Formula	System	Functional	Remark	Result
bare NiO(100)	etch step COF2(g) → COF (on 1 Ni and 1 O) + F (on 2 Ni), with the surface's Ni-O parted (COF2 breaking its C-F bond), 1.38 nm² cell	RPBE//r2SCAN+rVV10	not checked against measurements; no Hubbard U; the adsorbed state is a chemically bound adduct; the path starts from an adduct	adsorption energy of the reactant in the initial state, negative when bound 0.01 eV
OH-terminated α-cristobalite SiO$_2$(101) with 4.9 OH nm⁻² as single silanols	reaction O-SiH(NMe2)2* + glycol → O-SiH(NMe2)(OCH2CH2OH)* + HNMe2 (co-reactant's ligand exchange; following O-H* + SiH(NMe2)3 → O-SiH(NMe2)2* + HNMe2; the grafted Si is bonded to one O of the surface), 1.63 nm² surface cell	HSE06-D3(BJ)//r2SCAN+rVV10	not checked against measurements	pre-reaction adsorption energy (negative = energetically favorable) -1.02 eV; reaction energy from separated reactants to separated products -0.53 eV; ΔE from infinitely separated reactants to infinitely separated products for the best of the sites tested -0.91 eV; ΔE$_{rxn}$ from separated reactants to products still adsorbed on the surface -1.33 eV; ΔE for desorption of the volatile product 0.80 eV
H-Ge(110) surface with each top Ge atom singly terminated	etch step (*Ge)(*GeH)2GeH + NF2(g) → (*Ge)(*GeH)2Ge• + NHF2(g) (NF2• taking H), 1.36 nm² supercell	HSE06-D3(BJ)//r2SCAN+rVV10	not checked against measurements	energy of adsorption before reaction (negative = favourable) -0.09 eV; reaction energy from separated reactants to separated products -0.16 eV; E(adsorbed products) − E(separated reactants) -0.38 eV; energy required to desorb the volatile reaction product 0.22 eV
clean (110)-oriented InAs surface	reaction H2Se(g) → SeH* + H* (dissociative adsorption; SeH goes to the In atom and H to the As atom) at two bonded surface atoms (bare In and bare As), surface cell area 1.57 nm²	HSE06-D3(BJ)//r2SCAN+rVV10	not checked against measurements	ΔE$_{ads}$ before reaction (negative if bound) -0.96 eV; energy of the product relative to the separated reactants -1.21 eV
β-Si$_3$N$_4$(0001) surface with 6.0 NH$_2$ groups and 6.0 NH groups per nm²	etch step (*N)TiF3 + HCl(g) → *NH + TiClF3(g) (HCl breaking the last Ti-N back bond; once the site has reacted with 2 HF; Ti in place of the reacting Si atom; the site also has a dative bond to *NH; the site also has a dative bond to *NH2), 1.50 nm² supercell	HSE06-D3(BJ)//r2SCAN+rVV10	not checked against measurements; a proton is already shared or passed in the adsorbed state; the reference surface relaxed to a lower form	energy of adsorption before reaction (negative = favourable) -1.27 eV
F-terminated Si(100)-(2×1) (one F per dimer atom)	etch step Br2(g) → Br (on a further Si) + Br (on a further Si), with the surface's Si-Si parted (the first reaction of Br2 near the Si-Si back bond of (*Si)SiF3; once the site has reacted with 2 F2), 1.18 nm² supercell	r2SCAN+rVV10	not checked against measurements	energy of adsorption before reaction (negative = favourable) -0.27 eV; E(product) − E(separated reactants) -2.86 eV
pristine RuO$_2$(110) surface	reaction NH3 → NH2* + H* (dissociative adsorption), surface cell area 1.18 nm²	rev-vdW-DF2//r2SCAN+rVV10	not checked against measurements; its electronic state is in doubt; r2SCAN+rVV10's magnetism here may be an artefact	ΔE$_{ads}$ before reaction (negative if bound) -1.81 eV; energy of the product relative to the separated reactants -1.27 eV
fluorinated m-HfO$_2$($\bar{1}$11) with 18.3 F/nm²	etch step *HfF4 + HF(g) → *HfF4-F + H (on 1 O) (HF splitting its H-F bond), Hf site, CN = 7, starting bonds (Å): O 1.96/1.98/2.22, F 2.01/2.05/2.14/2.34, cell 1.31 nm²	ωB97M-V//r2SCAN+rVV10	not checked against measurements; the surface is metastable, as it has a lower form	adsorption energy of the reactant in the initial state, negative when bound -0.73 eV; E(product) − E(separated reactants) 0.58 eV